## AlN (aluminum nitride) (P6₃mc, #186), wurtzite structure, in shear on (10-10) along [0001], other stresses relaxed
PBEsol results
remark: not checked against measurements; in r2SCAN an instability sets in before the peak
γ_eng at τ_peak: 29.3 %

## an O vacancy holding one H in amorphous In-Ga-Zn oxide (In:Ga:Zn = 1:2:1), mean over sites
HSE06 + transition-state theory with r²SCAN prefactors results
remark: a learned potential made the glass; not checked against measurements; in r2SCAN it would probably ionise first at some sites
log10 rate constant (s⁻¹) at 100 °C for M–H → M′–H transfer over the lowest barrier, q = +1: -8.3
log10 rate constant (s⁻¹) at 250 °C for M–H → M′–H transfer over the lowest barrier, q = +1: -2.0
log10 rate constant (s⁻¹) at 400 °C for M–H → M′–H transfer over the lowest barrier, q = +1: 1.4

## the aqueous cleavage of the Si-Cl bond of Si(SiH3)3-Cl (a cluster model of silicon after a halogen's etch) by F⁻, 2 further explicit waters, etchant at 1 mol/L, associative path
r²SCAN-D4/SMD//B3LYP-D4 results
remark: this method missed its lab check; the change with temperature is unreliable; rough, as its top isn't a saddle
log10 of the reaction rate per bond in 1/s from the Eyring equation at 80 °C with 1 M etchant: 6.9

## h-boron nitride, B-site vacancy, at the measured lattice, charge -1, spin 1, about D3h symmetry, nucleus: B with 3 N at 1.44 to 1.45 Å, 3.3 Å from the atom with the most spin, mean of 6 alike
HSE06 results
remark: in a test radical the isotropic part was over 25% off the all-electron value
smallest-magnitude principal value of the ¹¹B hyperfine tensor: -0.31 MHz
principal ¹¹B hyperfine coupling constant with the second-largest absolute value: -0.36 MHz
largest-magnitude principal value of A(¹¹B): 0.74 MHz
core-polarization contribution to the ¹¹B isotropic hyperfine coupling constant: -0.01 MHz

## Ni₂Si (dinickel silicide) (Pnma, #62), Cl on the Si site
RPBE + defect scattering theory results
remark: not checked against measurements
average residual resistivity per at.% over crystal directions, dilute limit: 30.1 μΩ cm per at.%

## Ta_Ti at the 180° (100) domain wall in tetragonal BaTiO₃, with a and b clamped to SrTiO3, charge +1, defect at (0.5, 0.5, 0.5) of the non-polar parent's cell, one defect per 65 Å² of wall, wall moving held flat
LDA on r²SCAN+rVV10 geometries results
remark: not checked against measurements; uncorrected for its images' field, which can attract the wall; may not be converged with the cell's length
ΔE‡ of the domain-wall step through the defect, easier direction: 0.242 eV
migration barrier for the domain-wall step through the defect, harder direction: 0.242 eV
overall migration barrier of the domain wall past the defect in the easier direction: 0.356 eV
largest overall uphill energy for the domain wall to get past the defect, harder of the two directions: 0.357 eV

## In-Ga-Zn oxide (amorphous, 1:3:2 metal atomic ratio), O atom (neighbours Ga at 1.84 Å (which has 3 O), Ga at 1.88 Å (4 O), Zn at 2.02 Å (4 O); 3.26 Å from the defect) at an O vacancy holding one H (charge 0; as H on metal; the missing O was bonded to 2 Ga and 1 Zn; nearest metals Zn at 1.4 Å, Ga at 1.9 Å, Ga at 2.3 Å, Zn at 3.1 Å and Zn at 3.7 Å)
r2SCAN results
remark: not checked against measurements; a learned potential made the glass; this form is never the stable one in HSE06
one-third of the trace of the ¹⁷O hyperfine tensor: -33.0 MHz
smallest-magnitude principal value of the ¹⁷O hyperfine tensor: -22.1 MHz
oxygen-17 principal hyperfine parameter A of intermediate magnitude: -22.5 MHz
¹⁷O hyperfine coupling A_zz (largest-magnitude principal value): -54.3 MHz

## a-SiO₂, surface OH number density = 4.1 per nm², etch step (*O)Si(OH)3 + H2O(g) + H2O(g) → *OH + H2O(g) + Si(OH)4(g) (H2O breaking the last Si-O back bond, with a second H2O as the proton's relay; once the site has reacted with 1 H2O), at a site where one Si atom starts bonded to O at 1.61, O at 1.62, O at 1.63, O at 1.64 Å, 1.45 nm² cell
r²SCAN+rVV10 results
remark: one patch of a glass that a learned potential made; one site of one small amorphous model; the surface is metastable, as it has a lower form
ν_imag of the transition state (lower bound): 264 1/cm

## vacuum-separated Hf₀.₅Zr₀.₅O₂ (001) slab containing 8 cation planes and constructed from the non-centrosymmetric orthorhombic structure (space group Pca2_1), polar axis c, Hf and Zr in alternate planes, with 1 × (OH⁻ added on the positive face and H⁺ added on the negative face) per 26 Å² cell
r²SCAN+rVV10 results
remark: not checked against measurements
surface energy per unit area (mean of both faces, relative to the crystal and free H2O at 0 K): 1.5 J/m^2
E_rel w.r.t. monoclinic P21/c bulk and H₂O(g) at 0 K: 343.7 meV per cation
parent-crystal ΔE vs. bulk monoclinic (P21/c): 39.3 meV per cation

## bare Mo(110) versus methylated amorphous SiO2 (a model of SiOCH), with 2.8 Si-CH3 and 1.4 OH per nm², initial uptake of MoCl5 after the inhibitor ethanol (100 Pa; a full layer wherever it stays), precursor at 10 Pa
transition-state theory on rev-vdW-DF2//r²SCAN+rVV10 (no better than guessing on published processes) results
remark: this method missed its lab check on sticking probabilities; first steps on ideal surfaces, not a film's selectivity; one patch of a glass that a learned potential made; the slab may have a lower form; this approach missed its lab check on selectivity; uptake on Mo(110) is rough; uptake on SiOCH is rough
orders of magnitude by which uptake on Mo(110) is faster than on SiOCH at 250 °C: 4.2
orders of magnitude by which uptake on Mo(110) is faster than on SiOCH at 400 °C: 4.3
orders of magnitude by which uptake on Mo(110) is faster than on SiOCH at 550 °C: 4.4

## wz-Al₀.₇₅Sc₀.₂₅N with Zr and compensating vacancies on 12.5% and 4.17% of the cation lattice sites, respectively, stress-free, one quasi-random Al28Sc12Zr6N48 cell, single domain
r²SCAN+rVV10 results
remark: this method missed its lab check
d33: 25.5 pm/V
d31: -8.6 pm/V
d15: -1.6 pm/V
d33,f (clamped film, along c): 14.78 pm/V

## the reaction CH3C(C)C(CC)CHCHCC* → CCCHCHCCC* + CH3CC* on Ru(0001)
RPBE//rev-vdW-DF2 results
remark: not checked against measurements
energy change of the surface reaction, each species adsorbed on its own: -0.14 eV

## missing O atom near the interface of amorphous Al₂O₃ with amorphous In₃GaZn₂O₈, 4.2 Å into the amorphous In3GaZn2O8 from interface 2, at a site bonded to 3 In, Fermi level at the VBM of amorphous In3GaZn2O8, against O2 molecules
r2SCAN results
remark: one site in one model; the defect moves or rebonds away from this site; not converged with the cell's size; a lower structure may be missing; not checked against measurements
E^f (q = +2): -0.14 eV

## In-Ga-Zn oxide (amorphous, 1:1:4 metal atomic ratio), Zn atom (bonded to 4 O; 3.30 Å from the defect) at an O vacancy (charge 0; the missing O was bonded to 4 Zn; nearest metals Zn at 1.5 Å, Zn at 1.8 Å, Zn at 1.9 Å, Zn at 2.8 Å and Zn at 3.3 Å)
LAK on r²SCAN geometries results
remark: such values missed their lab check; a learned potential made the glass
C_Q (e²qQ/h) of ⁶⁷Zn: 25.3 MHz

## Ge-doped rutile TiO₂ (1 Ge replacing Ti in 8 formula units), (101) film clamped to the lattice of MoO2, space group P1, the ideal rutile cell's axes
r²SCAN+rVV10 results
remark: this method missed its lab check; the cell is polar, so this may be a frozen ferroelectric's response; r2SCAN+rVV10 missed a lab check of how strain shifts anatase's soft mode; undoped rutile TiO2 comes out much too soft
soft phonon frequency for polarization along a: 57 1/cm
frequency of the soft mode polarized along b: 100 1/cm
soft TO mode frequency for E ∥ c: 110 1/cm
soft-mode fraction of the ionic dielectric tensor component ε_ion,aa: 0.19
fractional soft-mode contribution to ε_ion along b: 0.47
fractional soft-mode contribution to ε_ion along c: 0.40

## monoclinic (P21/c) ZrO₂ with Y on 3.12% and Ga on 3.12% of cation sites and compensating vacancies on 1.56% of O sites, stress-free, one quasi-random Zr30YGaO63 cell
r²SCAN+rVV10 results
effective number of nearest neighbors of Y: 6.8
average bond length l_av of Y: 2.256 Å
effective number of nearest neighbors of Zr: 6.6
average bond length l_av of Zr: 2.138 Å
effective number of nearest neighbors of Ga: 4.5
average bond length l_av of Ga: 1.954 Å

## bare (110)-oriented tungsten surface, ordered monolayer of the carboxylic acid C11H5F17O2 (R-COOH → RCOO* + ½ H2, R = 1H,1H,2H,2H-perfluorodecyl)
optB88-vdW on rev-vdW-DF2 geometries results
remark: not checked against measurements; a small difference, which magnifies errors; at one density or more, a carboxylate has bent over, and binds through its carbon too
ΔE_rxn per additional molecule for a coverage change from 2.83 to 3.54 nm⁻² (exothermic if negative): -3.0 eV

## uncovered (100) face of Si₀.₅Ge₀.₅, reconstructed into asymmetric dimers with primitive (2×2) periodicity, Si atom (in Cl2HSi; bonded to H and 2 Cl, and to Ge of the surface) of reacted SiHCl3 (split into Cl2HSi (on Ge) and Cl (on Si)), coverage 0.82 per nm²
r²SCAN+rVV10 results
remark: one random arrangement of the alloy; other products may be lower
d_Si-H: 1.48 Å
d_Si-Cl: 2.06 Å
bond length between adsorbate Si and surface Ge: 2.36 Å
height relative to the topmost heavy atom of the surface before adsorption: 1.7 Å

## monoclinic zirconium dioxide, C at an interstitial site, charge +1, spin 1/2, about C1 symmetry, nucleus: O with 3 Zr at 2.02 to 2.13 Å, 2.56 Å from the atom with the most spin
r²SCAN on HSE06 geometries results
remark: this charge is never the stable one; the sign means little, as η is near 1
¹⁷O quadrupolar coupling constant C_Q: -0.74 MHz

## gas-phase reaction SiCpMe3 → SiMe3 + Cp
PBE0-D3(BJ) results
remark: not checked against measurements
bond dissociation enthalpy (BDE) at 298 K: 305.7 kJ/mol
entropy of reaction at 298 K and 1 bar: 186 J/(mol K)

## isolated neutral H–Cs atom pair, lowest electronic state found, relative to the separate atoms
scalar-relativistic MP2 results
remark: not checked against measurements
interaction potential at an internuclear distance of 0.7 Å: 58.32 eV
interaction potential at an internuclear distance of 0.8 Å: 38.13 eV
interaction potential at an internuclear distance of 0.9 Å: 25.20 eV
interaction potential at an internuclear distance of 1 Å: 17.02 eV
interaction potential at an internuclear distance of 1.1 Å: 11.80 eV
interaction potential at an internuclear distance of 1.2 Å: 8.317 eV

## amorphous In-Zn oxide (In:Zn = 5:1), O atom (bonded to 4 In; 3.09 Å from the defect) at interstitial H (charge +1; as a hydroxyl; nearest metals In at 2.6 Å, In at 2.7 Å, In at 2.9 Å, In at 3.0 Å and In at 3.2 Å)
LAK on r²SCAN geometries results
remark: such values missed their lab check; a learned potential made the glass
C_Q (e²qQ/h) of ¹⁷O: 2.16 MHz

## low-density amorphous InGaZnO₄ (5.53 g/cm³), In atom (bonded to 5 O at 2.07 to 2.20 Å), defect-free, quenched sample 5
LAK on r²SCAN geometries results
remark: such values missed their lab check, which had only other elements; a learned potential made the glass
QCC C_Q for In-115: 165 MHz

## In-Ga-Zn oxide (amorphous, 2:1:2 metal atomic ratio), Ga atom (neighbours O at 1.89, 1.90 and 1.91 Å; nearest metal Zn at 3.02 Å; 1.78 Å from the defect) with the most spin in its sphere at an O vacancy (charge +1; the missing O was bonded to 3 In and 1 Ga; nearest metals Ga at 1.8 Å, In at 2.4 Å, In at 2.4 Å, In at 2.5 Å and Ga at 3.6 Å)
HSE06 on r²SCAN geometries results
remark: not checked against measurements; a learned potential made the glass; this method's Ga and In couplings were 30 to 70% too small in two measured radicals; the isotropic part lacks core polarization; this form is never the stable one in HSE06
isotropic average Tr(A)/3 of the ⁶⁹Ga hyperfine tensor: 2340 MHz
smallest-magnitude principal value of the ⁶⁹Ga hyperfine tensor: 2267 MHz
⁶⁹Ga hyperfine principal value (intermediate in magnitude): 2269 MHz
principal value of A(⁶⁹Ga) with the largest magnitude: 2483 MHz

## gaseous Ti(MeCp)I3, name: triiodo(methylcyclopentadienyl)titanium
binary-encounter-Bethe (BEB) theory on Hartree-Fock orbitals with an ωB97M-V threshold results
remark: not checked against measurements; Hartree-Fock's electronic state may differ from DFT's
Maxwellian-averaged ionization rate coefficient at an electron temperature of 2 eV: 1.7e-15 m³/s
Maxwellian-averaged ionization rate coefficient at an electron temperature of 3 eV: 1.1e-14 m³/s
Maxwellian-averaged ionization rate coefficient at an electron temperature of 5 eV: 6e-14 m³/s
Maxwellian-averaged ionization rate coefficient at an electron temperature of 10 eV: 2.6e-13 m³/s

## gaseous Si(CF3)2⁺, doublet, rearranged, cation of: bis(trifluoromethyl)silicon
ωB97X-D3(BJ) results
vibrational zero-point energy: 0.780 eV

## initially bare TiN(100), after replacing 5.6 N per nm² by 3 Cl each, reaction N(surface) + 3/2 Cl2(g) → 3 Cl(surface) + 1/2 N2(g), 0.71 nm² cell
RPBE//r²SCAN+rVV10 results
remark: not checked against measurements; a rebuilt layer, which a real surface needn't reach
mean differential reaction energy over the range from zero to this coverage: -2.99 eV

## reaction Ni(CH3CH(CH2)CH3)Cl* → NiCl* + CH3CH(CH2)CH3* on Al/Ni-terminated NiAl(110)
optB88-vdW//rev-vdW-DF2 results
remark: this method puts whole depositions too far uphill
energy change of the surface reaction, each species adsorbed on its own: 0.47 eV

## aqueous [PdCl₂(H₂O)₂] complex, square planar, singlet
B3LYP-D4/C-PCM with no outer waters results
harmonic frequency of the highest-energy normal mode: 3781 1/cm

## SnF4(001), reaction Sn* + PMe3(g) → Sn(PMe3)* at a top Sn atom (originally bonded to 6 F), 1.65 nm² cell
r²SCAN+rVV10 results
remark: not checked against measurements; a state may be metastable
ligand uptake energy (negative = exothermic): -2.54 eV

## adsorbed hydrogen atom on a freestanding β-Sb monolayer
HSE06 results
remark: not checked against measurements
E^f[D^0] with H₂(g) as the reservoir: 1.13 eV

## monoclinic HfO2 (P21/c), In on Hf's site, charge -1
HSE06 results
In–O distance (7th nearest O atom): 2.38 Å
k_stretch(In–O) for the 7th nearest O: -0.1 eV/Å²